DFT results

Task: estimate the B3LYP-D4/C-PCM with 12 explicit outer waters result for aqueous [Fe(CH5N)(H2O)5]³⁺ (octahedral, sextet, ligand bound by 1 amine N; ligand, in any protonation state: methylamine).
Answer: mean bond length from Fe to the ligand's amine N 2.133 Å, mean bond length from Fe to water 2.045 Å, number of hydrogen bonds donated to the outer waters 12 and number of hydrogen bonds accepted from the outer waters 2